{"compound": "OH-terminated amorphous SiO2 (4.1 OH nm⁻²)", "system": "band of the antisymmetric C-H stretch of CH3 bonded to O (6 modes per cell) at the reacting site before the step O-H* + O-Hf(OMe)3* → (O)2Hf(OMe)2* + MeOH (earlier: Hf(OMe)4 monomer binds at O-H and loses OMe as MeOH), 1.5 nm² supercell", "method": "r2SCAN+rVV10", "remark": "such values missed their lab check in r2SCAN+rVV10; one small patch, and a learned potential made the glass", "intensity-weighted ⟨ν̃_harm⟩ [cm⁻¹]": 3056, "anharmonic wavenumber estimated from a Morse potential [cm⁻¹]": 2923, "harmonic frequency with H replaced by D [cm⁻¹]": 2267}